DFT results

| Crystal | Case | Method | Remark | Result |
|---|---|---|---|---|
| cyclo[CH2CH2CH2CH2CH2CH] adsorbed on Si/Ti-terminated Ti5Si3(0001) | - | rev-vdW-DF2 | the program warned about an electronic state | net Bader charge on the adsorbate -0.61 e; work function change on adsorption (one adsorbate per 1.44 nm²) -0.75 eV; highest harmonic wavenumber of the adsorbate 2979 cm-1 |
| CH3 adsorbed on Al/Rh-terminated RhAl(110) precovered with 3.0 CH2CHCH2 per nm² | 1.01 nm² cell | rev-vdW-DF2 | - | net Bader charge on the adsorbate -0.26 e; work function change on adsorption -0.02 eV; highest harmonic wavenumber of the adsorbate 3020 cm-1 |
| CH3CNCH2 adsorbed on Ni/Si-terminated NiSi(010) (axes b < a < c) | - | rev-vdW-DF2 | - | net Bader charge on the adsorbate -1.66 e; work function change on adsorption (one adsorbate per 1.16 nm²) -0.61 eV; highest harmonic wavenumber of the adsorbate 3026 cm-1 |
| Ti(OiPr)4 adsorbed on amorphous Al2O3 with 7.2 F per nm² | non-dissociative adsorption, θ = 0.45 nm⁻² | r2SCAN+rVV10 | one small patch, and a learned potential made the glass; the surface is metastable, as it has a lower form; a bond of the surface opens | net Bader charge on the adsorbate -0.05 e; vacuum level shift on adsorption -2.27 eV |
| SiClN(CH$_{3}$)$_{2}$/ScSi(010) (Sc/Si-terminated, axis convention c < a < b) | - | rev-vdW-DF2 | some starts fell apart, so it may be short-lived | net Bader charge on the adsorbate -1.11 e; work function change on adsorption (one adsorbate per 1.16 nm²) 0.84 eV; highest harmonic wavenumber of the adsorbate 2961 cm-1 |
| SiMe3(NMe2) adsorbed on bare tetragonal W2N(001), of the β-Mo2N type | non-dissociative adsorption, θ = 0.68 nm⁻² | r2SCAN+rVV10 | the surface is metastable, as it has a lower form; at best metastable, as a reacted form is lower in r2SCAN+rVV10 | net Bader charge on the adsorbate -0.07 e; work function change on adsorption -0.98 eV |
| Al(N(CH3)2)3 adsorbed on Al/Ni-terminated NiAl(110) precovered with 1.2 iPr-dad per nm² | 1.64 nm² cell, iPr-dad: 1,4-diisopropyl-1,4-diazabutadiene | rev-vdW-DF2 | - | net Bader charge on the adsorbate -0.39 e; work function change on adsorption -0.22 eV; highest harmonic wavenumber of the adsorbate 3062 cm-1 |
| HfHCpCl adsorbed on Hf/N-terminated HfN(100) | - | rev-vdW-DF2 | - | net Bader charge on the adsorbate -0.43 e; work function change on adsorption (one adsorbate per 1.03 nm²) 0.16 eV; highest harmonic wavenumber of the adsorbate 3149 cm-1 |
| adsorbed I atom on Si-terminated tetragonal MoSi$_{2}$(112) in the presence of preadsorbed Br (6.5 atoms nm⁻²) | slab cell with a surface area of 1.24 nm² | rev-vdW-DF2 | the surface itself rearranges; the layer has a lower arrangement that the search missed | net Bader charge on the adsorbate -0.31 e; work function change on adsorption -0.16 eV; highest harmonic wavenumber of the adsorbate 137 cm-1 |
| HI adsorbed on the Al-terminated RuAl(100) surface pre-covered by 5.6 I nm⁻² | slab cell with a surface area of 1.07 nm² | rev-vdW-DF2 | an adsorbed state may be short-lived | net Bader charge on the adsorbate -0.08 e; work function change on adsorption -0.05 eV; highest harmonic wavenumber of the adsorbate 1859 cm-1 |
| HI adsorbed on Rh(111) precovered with 3.0 PF3 per nm² | 1.01 nm² cell | rev-vdW-DF2 | - | net Bader charge on the adsorbate 0.29 e; work function change on adsorption -0.49 eV; highest harmonic wavenumber of the adsorbate 1854 cm-1 |
| O adatom on Ru(0001) already carrying 11.8 F atoms/nm² | slab cell with a surface area of 1.02 nm² | rev-vdW-DF2 | - | net Bader charge on the adsorbate -0.78 e; work function change on adsorption 0.14 eV; highest harmonic wavenumber of the adsorbate 511 cm-1 |
| Al(CH3CH(CH2)CH3)(Me-amd) adsorbed on Al/Cu-terminated η2-CuAl(001) (axes b < c < a) | Me-amd: N,N'-dimethylacetamidinate | rev-vdW-DF2 | - | net Bader charge on the adsorbate -1.03 e; work function change on adsorption (one adsorbate per 1.48 nm²) -0.46 eV; highest harmonic wavenumber of the adsorbate 3008 cm-1 |
| SiH3SiH2 adsorbed on Si-terminated TaSi2(10-12) precovered with 3.9 N(CH3)2 per nm² | 1.53 nm² cell | rev-vdW-DF2 | the surface itself rearranges; an adsorbed state may be short-lived | net Bader charge on the adsorbate -0.56 e; work function change on adsorption 0.01 eV; highest harmonic wavenumber of the adsorbate 2151 cm-1 |
| Pt(MeCp)Me3 adsorbed on fluorinated rutile TiO2(110), with 5.2 terminal F and 5.2 bridging F per nm² | non-dissociative adsorption, θ = 0.87 nm⁻² | r2SCAN+rVV10 | the gap nearly closes, so it's sensitive to the cell and method; the surface is metastable, as it has a lower form | net Bader charge on the adsorbate 0.51 e; vacuum level shift on adsorption -1.63 eV; magnitude of the adsorbate's Hirshfeld spin moment 0.47 μB |
| CH$_{3}$C(CH)NH$_{2}$ on Co/Si-terminated CoSi$_{2}$(110) | - | rev-vdW-DF2 | - | net Bader charge on the adsorbate -1.00 e; work function change on adsorption (one adsorbate per 1.21 nm²) -0.91 eV; highest harmonic wavenumber of the adsorbate 3289 cm-1 |
| cyclo[CH(SiH)CHCHCHCH] adsorbed on Si-terminated Mo5Si3(110) | - | rev-vdW-DF2 | - | net Bader charge on the adsorbate -1.06 e; work function change on adsorption (one adsorbate per 1.01 nm²) -0.55 eV; highest harmonic wavenumber of the adsorbate 3096 cm-1 |
| atomic N adsorbed on β-Si3N4(0001) with 6.0 Si-H and 6.0 NH per nm² | 0.67 adsorbates per nm² | r2SCAN+rVV10 | at best metastable, as a reacted form is lower in r2SCAN+rVV10; a bond of the surface opens | net Bader charge on the adsorbate -1.01 e; vacuum level shift on adsorption -0.04 eV; magnitude of the adsorbate's Hirshfeld spin moment 0.49 μB |
| Ni(PF3) adsorbed on Ni-terminated δ-Ni2Si(100) (axes b < a < c) precovered with 1.9 PF3 per nm² | 1.05 nm² cell | rev-vdW-DF2 | - | net Bader charge on the adsorbate -0.13 e; work function change on adsorption 0.12 eV; highest harmonic wavenumber of the adsorbate 828 cm-1 |
| adsorbed HCOOH on a molybdenum (321) surface already covered with 1.2 ethylbenzene molecules per square nanometer | 1.67 nm² cell, PhEt: ethylbenzene | rev-vdW-DF2 | - | net Bader charge on the adsorbate -0.85 e; work function change on adsorption 0.09 eV; highest harmonic wavenumber of the adsorbate 3380 cm-1 |
| hydroxylated monoclinic ZrO$_{2}$(-111) with 2.3 terminal OH, 2.3 bridging OH and 2.3 H$_{2}$O per nm², with BCl$_{3}$ adsorbed | non-dissociative adsorption, θ = 0.75 nm⁻² | r2SCAN+rVV10 | a bond of the surface opens | net Bader charge on the adsorbate 0.03 e; vacuum level shift on adsorption 0.41 eV |
| SiMe3Cl adsorbed on bare 4H-SiC(11-20) | coverage 0.93 per nm², intact | r2SCAN+rVV10 | at best metastable, as a reacted form is lower in r2SCAN+rVV10 | net Bader charge on the adsorbate 0.01 e; vacuum level shift on adsorption -1.41 eV |
| CH$_{3}$OH on CH$_{2}$CHCH$_{2}$/Ir(111) at a precoverage of 2.9 CH$_{2}$CHCH$_{2}$/nm² | slab cell with a surface area of 1.03 nm² | rev-vdW-DF2 | - | net Bader charge on the adsorbate -0.06 e; work function change on adsorption 0.18 eV; highest harmonic wavenumber of the adsorbate 3361 cm-1 |
| HF adsorbed on Si-terminated PtSi(011) (axes b < a < c) precovered with 5.7 F per nm² | 1.58 nm² cell | rev-vdW-DF2 | the surface itself rearranges; the layer rearranges into a lower form than its reference | net Bader charge on the adsorbate -0.01 e; work function change on adsorption -0.09 eV; highest harmonic wavenumber of the adsorbate 3719 cm-1 |